crystal  symmetry  functional  mean atomic volume [Å³/atom]
Y$_3$InN  Pm$\bar{3}$m  AM05  21.8